According to PBE+U, tetragonal BaCuV$_{2}$F$_{11}$ in I4/m has an energy of formation of -2.97 eV/atom.
According to rev-vdW-DF2, cubic Ga$_{4}$C in P$\bar{4}$3m has an energy of formation of 0.49 eV/atom.